DFT (LDA) predicts that Rb2Ga2Br5Cl (space group P1) (remark: doubtful: it includes the strain energy of another functional's geometry) has an energy of formation of -1.47 eV/atom. DFT-PBEsol gives cubic RuMoVTi (space group F-43m) an energy of formation of -0.35 eV/atom.